DFT results

PbSn2ZnSe3S in P1, no. 1
functional: PET-OMat-S (machine-learned potential)
mixing energy relative to PbSn2ZnS4 and PbSn2ZnSe4 in the Cm structure: 6.720 meV/atom